Computed values

compound & system & method & remark & minimum log10 ratio of the uptake rate on Cu(111) to that on SiO2 at 150 °C & minimum log10 ratio of the uptake rate on Cu(111) to that on SiO2 at 250 °C & minimum log10 ratio of the uptake rate on Cu(111) to that on SiO2 at 350 °C & upper limit of log10(R_Cu(111)/R_SiO2) for uptake at 150 °C & upper limit of log10(R_Cu(111)/R_SiO2) for uptake at 250 °C & upper limit of log10(R_Cu(111)/R_SiO2) for uptake at 350 °C \\
\hline
bare Cu(111) versus amorphous SiO2 with 4.1 OH per nm² & initial uptake of bis(ethylbenzene)molybdenum with no inhibitor, precursor at 10 Pa & transition-state theory on r2SCAN+rVV10 (no better than guessing on published processes) & this method missed its lab check on sticking probabilities; first steps on ideal surfaces, not a film's selectivity; one patch of a glass that a learned potential made; the limits are for a further step that takes 1 s or no time; the slab has a lower form; this approach missed its lab check on selectivity; uptake on Cu(111) is rough; uptake on SiO2 is rough & 5.9 & 2.5 & 1.7 & 7.4 & 9.7 & 7.1 \\